First-principles data

F atom adsorption on the (110) surface of NiAl (space group Pm-3m, cubic) (unreconstructed, with the step along [1-11], on the vicinal (5 4 -1) surface with terraces 10.5 Å wide, one F per 9.9 Å of step, with F in the terrace's middle, bonded to 1 Al of the terrace) was studied in PBEsol, where its height relative to the unrelaxed terrace equals 2.10 angstrom and its minimum F-Al distance equals 1.69 angstrom.
The lead impurity atom on the (110) facet of Mo (space group Im-3m, cubic) (unreconstructed, with the step along [1-11], on the vicinal (5 4 -1) surface with terraces 11.5 Å wide, one Pb per 8.1 Å of step, with Pb as an adatom on the terrace) was studied in PBEsol, where its height relative to the unrelaxed terrace equals 2.23 angstrom and its minimum Pb-Mo distance equals 2.83 angstrom.